DD-RSH-CAM predicts that rhodium at the gallium position (Rh_Ga) in ordered Ga0.75Al0.25P (#215) (chemically ordered alloy) has a distance from the Rh atom to its nearest neighbour, P (charge +2) of 2.25 Å, a displacement of the Rh atom from the lattice site (charge +2) of 0.02 Å, a distance from the Rh atom to its nearest neighbour, P (charge +1) of 2.27 Å, a displacement of the Rh atom from the lattice site (charge +1) of 0.10 Å, a distance from the Rh atom to its nearest neighbour, P (charge 0) of 2.28 Å and a displacement of the Rh atom from the lattice site (charge 0) of 0.29 Å. DD-RSH-CAM predicts that Rh on B's site in zinc-blende BP (F-43m) has a distance from the Rh atom to its nearest neighbour, P (charge +2) of 2.17 Å, a displacement of the Rh atom from the lattice site (charge +2) of 0.10 Å, a distance from the Rh atom to its nearest neighbour, P (charge +1) of 2.17 Å, a displacement of the Rh atom from the lattice site (charge +1) of 0.10 Å, a distance from the Rh atom to its nearest neighbour, P (charge 0) of 2.13 Å and a displacement of the Rh atom from the lattice site (charge 0) of 0.32 Å. DD-RSH-CAM predicts that Rh on Al's site in InAlP2 (P-4m2) has a distance from the Rh atom to its nearest neighbour, P (charge -1) of 2.38 Å, a displacement of the Rh atom from the lattice site (charge -1) of 0.00 Å, a distance from the Rh atom to its nearest neighbour, P (charge -2) of 2.36 Å and a displacement of the Rh atom from the lattice site (charge -2) of 0.23 Å.